According to B3LYP-D4/C-PCM with no outer waters, [Ce(NO3)(H2O)8]³⁺(aq) (tricapped trigonal prismatic, singlet, ligand bound by 1 O; ligand, in any protonation state: nitrate) has a bond length from Ce to the ligand's O of 2.364 Å, a shortest bond length from Ce to water of 2.420 Å and a longest bond length from Ce to water of 2.485 Å.